First-principles data

formula, space group, case, functional, net spin moment of the cell [μB], largest spin moment on one atom [μB]
KNa₂VO₄, I4̄2m, "Hg(Na), 1 of 8 replaced", r2SCAN+D3(BJ)-ATM, 1, 0.254